{"formula": "bare TiN(100)", "case": "(2,4-dimethylpentadienyl)(ethylcyclopentadienyl)ruthenium adsorbed on a full inhibitor layer of 3-hexyne (bound by hexyne → C6H9* + ½ H2; 2.8 per nm²), 1.78 nm² cell", "xc": "r2SCAN+rVV10", "minimum interatomic distance between Ru of the adsorbed molecule and H of the inhibitor layer [Å]": 2.82, "height of the precursor Ru atom above the topmost heavy atom of the undisturbed layer [Å]": 1.6, "Bader charge of the adsorbate [e]": 0.02}
{"formula": "amorphous Al2O3 with 7.2 OH per nm²", "case": "bis(ethylcyclopentadienyl)ruthenium adsorbed on a full inhibitor layer of acetic acid (bound by AcOH + OH* → C2H3O2* + H2O; 5.4 per nm²), less one molecule per cell,, 1.11 nm² cell", "xc": "r2SCAN+rVV10", "remark": "one patch of a glass that a learned potential made; the reference layer relaxed to a lower form; the slab has a lower form", "minimum interatomic distance between Ru of the adsorbed molecule and H of the inhibitor layer [Å]": 2.86, "height of the precursor Ru atom above the topmost heavy atom of the undisturbed layer [Å]": 0.7, "Bader charge of the adsorbate [e]": 0.04}